Compound  Space group  Case  Method  Remark  Calculated E_gap [eV]
rhombohedral NiTeBr  R3m, rhombohedral  -  HSE  -  0.00
orthorhombic F  Fmmm, orthorhombic  at 2 GPa  rev-vdW-DF2  -  1.72
tetragonal Mn4Ni5  I4/mmm, tetragonal  under biaxial strain of -3% in the (001) plane  PBEsol+DMFT  not the ground state  0.00
orthorhombic Br  Cmce, orthorhombic  -  r2SCANh  -  2.38
tetragonal PdTa2O6  P4_2/mnm, tetragonal  -  GGA-PBEsol  doubtful: a missing or small moment may come from starting with too little spin, or none  0.00
rhombohedral TlBiCl6  R-3m, rhombohedral  -  SCAN  -  0.88
SrPd3B  Imma  on the lattice of SrNi3B  HISS  -  0.00
SrCa2Cr3Ni3P6  F222  -  LAK  -  0.00
tetragonal Sc2FeAlC  P4/mmm, tetragonal  at 3 GPa  HSE  -  0.00
trigonal CaZrSO6  P312, trigonal  -  MS2  -  2.79
orthorhombic In3GaTe2S2  F222, orthorhombic  at 6 GPa  GGA-PBEsol  -  0.00
tetragonal SmRuGe  P4/nmm, tetragonal  -  HSE  -  0.00
orthorhombic Y2Ni2Zn  Immm, orthorhombic  strained +0.75% in shear between [100] and [010]  HSE  -  0.00
Sr3Y2MoO9  P-3m1  on the lattice of Ba3Y2MoO9  GW (G₀W₀@r2SCAN)  -  3.55
MgMnMo2O8  P2  +0.5% biaxial strain in the (010) plane  HSE  -  2.59
L12 CrPt3  Pm-3m  +1.5% biaxial strain in the (110) plane  PBEsol+DMFT  -  0.00